* α-cristobalite SiO2(101) with a single-silanol density of 4.9 nm⁻², loss peak (mostly the O-H stretch of weakly hydrogen-bonded OH bonded to Si; the higher in wavenumber of 2 such) in the infrared difference spectrum (after less before, reacting groups only, field normal to the surface, 20 cm-1 line width) of the step O-H* + Si(nPr)(OMe)3 → O-Si(OMe)3* + C3H8, 1.6 nm² per periodic cell: r2SCAN+rVV10 (remark: such values missed their lab check in r2SCAN+rVV10; the product may have lower forms) ν̃_harm 3773 1/cm
* pristine Mo(110), band of the antisymmetric deformation of CH3 bonded to two Mo and Pt (the lower in wavenumber of 2 such; one mode per cell) at the reacting site after the step Pt(MeCp)Me3 → Pt(MeCp)Me2* + Me*, 1.1 nm² per periodic cell: r2SCAN+rVV10 (remark: such values missed their lab check in r2SCAN+rVV10; other bonds also changed, which the equation doesn't show; the product may have lower forms) ν̃_harm 1362 1/cm, harmonic band position after H → D exchange 986 1/cm
* bare Ru(0001), loss peak (mostly the Si-H stretch of SiH bonded to three Ru) in the infrared difference spectrum (after less before, reacting groups only, field normal to the surface, 20 cm-1 line width) of the step Cl* + SiH3* → SiH3Cl (earlier: SiH3Cl dissociates at its bond to Cl), 1.0 nm² cell: r2SCAN+rVV10 (remark: such values missed their lab check in r2SCAN+rVV10; the product may have lower forms) ν̃_harm 2205 1/cm
* bare GaN(10-10), band of the Ga-N stretch of N bonded to three Ga and Hf (one mode per cell) at the reacting site after the step Hf(NMe2)4 → Hf(NMe2)3* + NMe2*, 1.0 nm² cell: rev-vdW-DF2 (remark: the product may have lower forms) ν̃_harm 518 1/cm